Simulation summary

* (11-20) barium silicide surface [P6/mmm], 16.4 Å slab: r2SCAN meta-GGA work function 3.1 eV
* vanadium trichloride [R-3], two-dimensional structure, 1-layer slab: PBE+D3(BJ) work function 5.9 eV
* TaSnS3Se [Pm], two-dimensional structure, 1-layer slab: PBE+D3(BJ) work function 5.4 eV
* (100) TaNbN2 surface [Imm2], 8.9 Å slab: GGA-PBE work function 4.3 eV
* TiSSe, As atom occupying a S lattice site (As_S) in a sheet, 1-in-12 replacement: GGA-PBE (remark: doubtful) work function 5.5 eV
* (100) CeCu2Ge2 surface [I4/mmm], 6.2 Å slab: GGA-PBEsol work function 4.0 eV
* (10-10) HfTi2C3 surface [P-3m1], 5.5 Å slab: r2SCAN meta-GGA work function 4.3 eV
* (10-10) NiAs-type SnCu surface, 10.7 Å slab: r2SCAN meta-GGA work function 4.5 eV